Hf4SnPN2 (P-6m2)
functional: r²SCAN
mass per unit volume: 11.84 g/cm3
⟨d_NN⟩: 2.406 Å
lattice parameter a: 3.324 Å
lattice parameter c: 13.07 Å
average distance from the Hf site to its 3 nearest neighbors: 2.273 Å

GaAl5Sb6 (P3m1)
functional: r²SCAN
mass per unit volume: 4.407 g/cm3
⟨d_NN⟩: 2.670 Å
lattice parameter a: 4.364 Å
lattice parameter c: 21.37 Å
average distance from the Sb site to its 4 nearest neighbors: 2.672 Å

TiNi3In2 (P4/mmm)
functional: r²SCAN
mass per unit volume: 8.628 g/cm3
⟨d_NN⟩: 2.621 Å
lattice parameter a: 3.095 Å
lattice parameter c: 9.113 Å
average distance from the In site to its 12 nearest neighbors: 2.842 Å

RuCuGa (P4/nmm)
functional: r²SCAN
mass per unit volume: 9.924 g/cm3
⟨d_NN⟩: 2.563 Å
lattice parameter a: 2.793 Å
lattice parameter c: 10.06 Å
average distance from the Ga site to its 14 nearest neighbors: 2.763 Å